Formula; System; Method; Remark; Result
bare C54-TiSi2(001); "surface Ti atom (bonded to 7 Si, and to Br of the adsorbate; level with the adsorbate-free surface's top heavy atom) beside adsorbed atomic Br, coverage 0.64 per nm²"; RPBE ΔSCF on r2SCAN+rVV10 geometries; "its lab check passed, but had no case like this; the thin slab distorts; the surface is metastable, as it has a lower form; includes a rearrangement of the slab; its calibration, in a metal, may not carry over; a bond of the surface opens"; Ti 2p3/2 BE (vs. E_F, one-point calibration to experiment) 453.99 eV
bare InP(110) surface; "Ti atom (in Cl3Ti; bonded to 3 Cl, and to P of the surface) of the adsorbed product of the step TiCl4 → TiCl3* + Cl*, surface coverage 0.68 nm⁻²"; r2SCAN ΔSCF on r2SCAN+rVV10 geometries; "its lab check passed, but had no case like this; its calibration, in a metal, may not carry over; the product may have lower forms; less sure, as electrons probably drifted into a level that the hole pulls down; less sure for a transition metal in a compound"; Ti 2p3/2 binding energy (referenced to the vacuum level of the adsorbate-free surface, calibrated to one measured line) 461.39 eV
Ti₃AlC(001)/monoclinic HfO₂(001)/Ti₃AlC(001); "Ti atom (bonded to 1 O at 2.03 Å, 1 H at 2.06 Å, 1 C at 2.13 Å and 3 Al at 2.71 to 3.05 Å; bonded to the added H; in the electrode's outer plane) at interstitial H (1.8 Å into the monoclinic HfO2(001) from the electrode's outer plane) in a stack"; PBEsol ΔSCF on r2SCAN geometries; "atoms' shifts narrowly missed their lab check; one small model of the interface; the stack's own moments are left out"; "Fermi-level-referenced Ti 2p3/2 binding energy (calibrated with one measured line) 454.94 eV; Ti 2p core-electron binding energy (CEBE) minus its mean inside the electrode without the defect 0.36 eV; Ti 2p binding energy shift due to initial-state effects, relative to the line averaged over the electrode interior before the defect is introduced 0.49 eV; core-hole relaxation part of the Ti 2p chemical shift with respect to the average line inside the electrode in the pristine structure -0.13 eV"
hydroxylated anatase TiO2(001), with 4.7 terminal OH per nm²; "surface Ti atom (bonded to 6 O; 1.5 Å below the adsorbate-free surface's top heavy atom) beside intact adsorbed Hf(NMe2)4, coverage 0.78 per nm²"; HSE06 ΔSCF on r2SCAN+rVV10 geometries; "its lab check passed, but had no case like this; the real surface's full reconstruction is left out; its calibration, in a metal, may not carry over; at best metastable, as a reacted form is lower; less sure, as electrons probably drifted into a level that the hole pulls down; less sure for a transition metal in a compound"; Ti 2p3/2 binding energy (referenced to the vacuum level of the adsorbate-free surface, calibrated to one measured line) 463.65 eV
bare TiN(100); "surface Ti atom (bonded to 5 N, and to Cl of the adsorbate; 0.1 Å below the adsorbate-free surface's top heavy atom; one of 2 alike) beside the adsorbed product of the step BCl3 → BCl2* + Cl*, coverage 0.86 per nm²"; RPBE ΔSCF on r2SCAN+rVV10 geometries; "its lab check passed, but had no case like this; its calibration, in a metal, may not carry over; the product may have lower forms"; Ti 2p3/2 BE (vs. E_F, one-point calibration to experiment) 454.81 eV
clean (0001) surface of titanium; "surface Ti atom (bonded to H and 9 Ti, and to 2 O of the adsorbate; 0.1 Å above the adsorbate-free surface's top heavy atom) beside reacted hexafluoroacetylacetone (enol) (split into C5HF4O2 (on Ti), 2 × F (on Ti) and H (on Ti)), surface coverage 0.84 nm⁻²"; r2SCAN ΔSCF on r2SCAN+rVV10 geometries; "its lab check passed, but had no case like this; other products may be lower"; "Ti 2p3/2 BE (vs. E_F, one-point calibration to experiment) 454.06 eV; Ti 2p3/2 BE shift from the substrate signal 0.33 eV; ΔBE_initial(Ti 2p3/2) vs. substrate peak 0.48 eV; final-state term of ΔE_B(Ti 2p3/2) relative to the substrate peak -0.15 eV"
bare W(110); Ti atom (bonded to 4 Cl, and to 4 W of the surface) of intact adsorbed TiCl4, coverage 0.88 per nm²; RPBE ΔSCF on r2SCAN+rVV10 geometries; "its lab check passed, but had no case like this; its calibration, in a metal, may not carry over; at best metastable, as a reacted form is lower; less sure for a transition metal in a compound"; Ti 2p3/2 BE (vs. E_F, one-point calibration to experiment) 454.40 eV
bare NiSi (010) substrate (Pnma axes, b < a, c); Ti atom (bonded to 4 O, and to Si of the surface) of intact adsorbed Ti(OiPr)4, surface coverage 0.44 nm⁻²; RPBE ΔSCF on r2SCAN+rVV10 geometries; "its lab check passed, but had no case like this; the thin slab distorts; the surface is metastable, as it has a lower form; partly dissociated, with a bond stretched by over 18%; its calibration, in a metal, may not carry over; less sure for a transition metal in a compound"; Ti 2p3/2 BE (vs. E_F, one-point calibration to experiment) 455.65 eV
hydroxylated m-HfO₂(1̄11) slab with 2.3 singly coordinated and 2.3 bridge-bonded OH groups per nm² of surface; "Ti atom (in C6H14O2Ti; bonded to 2 O, and to 3 O of the surface) of the adsorbed product of the step O-H* + O-Ti(OiPr)3* → (O)2Ti(OiPr)2* + iPrOH (earlier: Ti(OiPr)4 binds at O-H and loses OiPr as iPrOH), surface coverage 0.76 nm⁻²"; PBEsol ΔSCF on r2SCAN+rVV10 geometries; "its lab check passed, but had no case like this; its calibration, in a metal, may not carry over; the product may have lower forms; less sure for a transition metal in a compound"; Ti 2p3/2 binding energy (referenced to the vacuum level of the adsorbate-free surface, calibrated to one measured line) 461.82 eV
(2×2)-O_hcp/Ru(0001) at θ_O = 0.25; "Ti atom (in Br3Ti; bonded to 3 Br, and to O and 2 Ru of the surface) of reacted TiBr4 (split into Br3Ti (on O and Ru) and Br (on Ru)), surface coverage 0.99 nm⁻²"; r2SCAN ΔSCF on r2SCAN+rVV10 geometries; "its lab check passed, but had no case like this; its calibration, in a metal, may not carry over; other products may be lower; less sure for a transition metal in a compound"; Ti 2p3/2 BE (vs. E_F, one-point calibration to experiment) 455.16 eV
monoclinic HfO₂(010) sandwiched between TiN(001) electrodes; "Ti atom (bonded to 4 N at 2.02 to 2.10 Å and 1 O at 2.35 Å; 2.2 Å from the defect's centre; in the electrode's outer plane) at an N vacancy (in the electrode's outer plane) in a stack"; r2SCAN ΔSCF; "atoms' shifts narrowly missed their lab check; one small model of the interface; the stack has a lower, rebuilt form"; "Fermi-level-referenced Ti 2p3/2 binding energy (calibrated with one measured line) 454.75 eV; Ti 2p core-electron binding energy (CEBE) minus its mean inside the electrode without the defect -0.34 eV"